Calculated properties

Within RPBE on rescaled rev-vdW-DF2 geometries, one Al atom in Cu(110) (substitutional site, top surface layer) (remark: the same calculation in rev-vdW-DF2 missed its lab check on pure metals) is found to have a reaction energy ΔE for host + Al(s) → Al-substituted host + Cu(s) of -0.57 eV and a segregation energy relative to the equivalent site 3.7 Å below the surface (negative if this site is favored) of 0.10 eV. L12 Mg3In (r2SCAN lattice parameters and atomic positions) was studied in LAK, where its average Fermi velocity equals 12.3 ×10⁵ m/s.